Computed values

When langasite-type La₃Zn₃Ge₂SbO₁₄ is calculated with DFT (r2SCAN), the absolute value of eQV_zz/h at the zinc nucleus is 20.6 MHz, the highest ν_NQR(Zn) is 6.11 MHz, the zz component of the Ge electric-field-gradient tensor in its principal axis system is -4.25 ×10²¹ V/m², the ηQ(Ge) is 0.00, the absolute value of eQV_zz/h at the germanium nucleus is 20.1 MHz and the highest ν_NQR(Ge) is 3.36 MHz.